Simulation summary

optB88-vdW run on IrRh2CoAl4 (space group R-3m) finished: density of states within about 0.2 eV of the Fermi level = 0.397 states/eV per atom
DFT (PBEsol) run on MnRu3Co (space group I4mm), in the MnFe3Co lattice finished: density of states within about 0.2 eV of the Fermi level = 1.204 states/eV per atom, spin polarisation near the Fermi level = 2.02 %, largest spin moment on one atom = 2.084 μB